{"formula": "Al(111) surface carrying 14.5 adsorbed bromine atoms per nm², with no termination before adsorption", "case": "removal of one surface atom as AlBr(g), lateral cell area of 0.83 nm²", "xc": "RPBE//r2SCAN+rVV10", "remark": "not checked against measurements; a rebuilt layer, which a real surface needn't reach; an upper bound", "removal energy (at the easiest site found, with any ligands taken from the surface) [eV]": 0.80}
{"formula": "In-Ga-Zn oxide (amorphous, 2:3:1 metal atomic ratio)", "case": "Zn atom (bonded to 4 O; 3.02 Å from the defect) at interstitial H (charge +1; as a hydroxyl; nearest metals Ga at 2.4 Å, In at 2.6 Å, In at 2.9 Å, Zn at 3.0 Å and Ga at 3.1 Å)", "xc": "LAK on r2SCAN geometries", "remark": "such values missed their lab check; a learned potential made the glass; includes a lasting rearrangement of the glass", "quadrupole coupling C_Q of ⁶⁷Zn [MHz]": -3.9}
{"formula": "(100) silicon with a 2×1 dimer reconstruction and every dimer atom singly H-terminated", "case": "etch step H2O2(g) → OH (on the site's neighbour Si) + OH (on the site's own Si), with the surface's Si-Si parted (the first reaction of H2O2 near the Si-O back bond of (*O)2(*SiH)SiH; O inserted in two of its back bonds), periodic slab with a lateral area of 1.18 nm²", "xc": "r2SCAN+rVV10", "remark": "this method missed its lab check on barriers; another bond may react more easily", "activation barrier (from the adsorbed state) [eV]": 0.47, "transition-state energy (relative to the separated reactants) [eV]": 0.13, "reverse barrier [eV]": 6.17, "overall barrier (largest rise from any state to a later one) [eV]": 0.47}
{"formula": "amorphous InGaZnO4", "case": "O atom (neighbours Zn at 1.89 Å (which has 4 O), Ga at 1.89 Å (5 O), In at 2.20 Å (6 O), In at 2.49 Å (5 O); 3.98 Å from the defect) at an O vacancy holding one H (charge +1; as H on metal; the missing O was bonded to 3 In and 1 Zn; nearest metals Zn at 2.1 Å, In at 2.1 Å, In at 2.6 Å, In at 2.8 Å and Ga at 3.0 Å)", "xc": "HSE06 on r2SCAN geometries", "remark": "such values missed their lab check; a learned potential made the glass; the structure isn't a minimum in HSE06", "quadrupole coupling C_Q of ¹⁷O [MHz]": -3.06, "field-gradient asymmetry η": 0.67}